Computed values

Hf6RhAs2 (space group P-62m) by DFT-r2SCAN → absorption cross section per unit volume of a small sphere in water from 400 to 700 nm 14 μm²/μm³, absorption cross section per unit volume of a small sphere in water from 700 to 1350 nm 4.0 μm²/μm³
CaIrIn4 (space group Pmma) by DFT-r2SCAN → absorption cross section per unit volume of a small sphere in water from 400 to 700 nm 12 μm²/μm³, absorption cross section per unit volume of a small sphere in water from 700 to 1350 nm 3.0 μm²/μm³
BaAl2 (space group Fd-3m) by DFT-r2SCAN → absorption cross section per unit volume of a small sphere in water from 400 to 700 nm 17 μm²/μm³, absorption cross section per unit volume of a small sphere in water from 700 to 1350 nm 4.6 μm²/μm³
AgAuSb (space group F-43m) by DFT-r2SCAN → absorption cross section per unit volume of a small sphere in water from 400 to 700 nm 15 μm²/μm³, absorption cross section per unit volume of a small sphere in water from 700 to 1350 nm 9.5 μm²/μm³
SrMgInAl2 (space group Imm2) by DFT-r2SCAN → absorption cross section per unit volume of a small sphere in water from 400 to 700 nm 11 μm²/μm³, absorption cross section per unit volume of a small sphere in water from 700 to 1350 nm 5.1 μm²/μm³
Ti4AuC2Sb (space group P-6m2) by DFT-r2SCAN → absorption cross section per unit volume of a small sphere in water from 400 to 700 nm 17 μm²/μm³, absorption cross section per unit volume of a small sphere in water from 700 to 1350 nm 5.2 μm²/μm³
Pd5Cu2Ag5 (space group C2/m) by DFT-r2SCAN → absorption cross section per unit volume of a small sphere in water from 400 to 700 nm 22 μm²/μm³, absorption cross section per unit volume of a small sphere in water from 700 to 1350 nm 5.7 μm²/μm³
CaAuZn3 (space group Cmcm) by DFT-r2SCAN → absorption cross section per unit volume of a small sphere in water from 400 to 700 nm 22 μm²/μm³, absorption cross section per unit volume of a small sphere in water from 700 to 1350 nm 3.1 μm²/μm³
Cu12Al3Ge (space group P4/mmm) by DFT-r2SCAN → absorption cross section per unit volume of a small sphere in water from 400 to 700 nm 25 μm²/μm³, absorption cross section per unit volume of a small sphere in water from 700 to 1350 nm 2.0 μm²/μm³
Sr2Au3Sb (space group Fmmm) by DFT-r2SCAN → absorption cross section per unit volume of a small sphere in water from 400 to 700 nm 22 μm²/μm³, absorption cross section per unit volume of a small sphere in water from 700 to 1350 nm 4.3 μm²/μm³
SrLaNi2Sb2 (space group P-3m1) by DFT-r2SCAN → absorption cross section per unit volume of a small sphere in water from 400 to 700 nm 21 μm²/μm³, absorption cross section per unit volume of a small sphere in water from 700 to 1350 nm 8.7 μm²/μm³
Hf3Ti2Al4 (space group C2/m) by DFT-r2SCAN → absorption cross section per unit volume of a small sphere in water from 400 to 700 nm 12 μm²/μm³, absorption cross section per unit volume of a small sphere in water from 700 to 1350 nm 4.9 μm²/μm³
ZrS (space group P63/mmc) by DFT-r2SCAN → absorption cross section per unit volume of a small sphere in water from 400 to 700 nm 19 μm²/μm³, absorption cross section per unit volume of a small sphere in water from 700 to 1350 nm 5.7 μm²/μm³
Ca3Pd2Sn3 (space group C2/m) by DFT-r2SCAN → absorption cross section per unit volume of a small sphere in water from 400 to 700 nm 26 μm²/μm³, absorption cross section per unit volume of a small sphere in water from 700 to 1350 nm 6.1 μm²/μm³
MgTiNiCu (space group F-43m) by DFT-r2SCAN → absorption cross section per unit volume of a small sphere in water from 400 to 700 nm 16 μm²/μm³, absorption cross section per unit volume of a small sphere in water from 700 to 1350 nm 7.3 μm²/μm³
Co3PtAl4 (space group P4/mmm) by DFT-r2SCAN → absorption cross section per unit volume of a small sphere in water from 400 to 700 nm 19 μm²/μm³, absorption cross section per unit volume of a small sphere in water from 700 to 1350 nm 7.8 μm²/μm³
Zr3GeN2 (space group P63/mmc) by DFT-r2SCAN → absorption cross section per unit volume of a small sphere in water from 400 to 700 nm 18 μm²/μm³, absorption cross section per unit volume of a small sphere in water from 700 to 1350 nm 3.4 μm²/μm³
Y3NiPt2 (space group P21/m) by DFT-r2SCAN → absorption cross section per unit volume of a small sphere in water from 400 to 700 nm 19 μm²/μm³, absorption cross section per unit volume of a small sphere in water from 700 to 1350 nm 5.8 μm²/μm³
Au2InAl3 (space group P-4m2) by DFT-r2SCAN → absorption cross section per unit volume of a small sphere in water from 400 to 700 nm 18 μm²/μm³, absorption cross section per unit volume of a small sphere in water from 700 to 1350 nm 4.2 μm²/μm³
Sr2PtGaN (space group P21/m) by DFT-r2SCAN → absorption cross section per unit volume of a small sphere in water from 400 to 700 nm 20 μm²/μm³, absorption cross section per unit volume of a small sphere in water from 700 to 1350 nm 11 μm²/μm³
VCrRuGa (space group F-43m) by DFT-r2SCAN → absorption cross section per unit volume of a small sphere in water from 400 to 700 nm 7.2 μm²/μm³, absorption cross section per unit volume of a small sphere in water from 700 to 1350 nm 3.6 μm²/μm³
BaBiO3 (space group Pm-3m) by DFT-r2SCAN → absorption cross section per unit volume of a small sphere in water from 400 to 700 nm 4.3 μm²/μm³, absorption cross section per unit volume of a small sphere in water from 700 to 1350 nm 41 μm²/μm³
Ni2ZrGa (space group P63/mmc) by DFT-r2SCAN → absorption cross section per unit volume of a small sphere in water from 400 to 700 nm 12 μm²/μm³, absorption cross section per unit volume of a small sphere in water from 700 to 1350 nm 7.1 μm²/μm³
BiTeSe4 (space group P2/m) by r2SCAN+rVV10 → absorption cross section per unit volume of a small sphere in water from 400 to 700 nm 7.3 μm²/μm³, absorption cross section per unit volume of a small sphere in water from 700 to 1350 nm 3.1 μm²/μm³